Computed values

compound  symmetry  theory  B0 [GPa]
ScGa  Pm-3m  r²SCAN  83
Al4Ag8Sr  No. 139  r²SCAN  88
Zr6Sn2O  P4/mnc  r²SCAN  123
Zr4N  P-3m1  r²SCAN  121
TaZnO3  No. 2  r2SCAN+rVV10  168
In3CuCa2  No. 156  r²SCAN  46
CoFeZr4  No. 97  r²SCAN  110
FeLaTeO6  No. 163  r²SCAN  140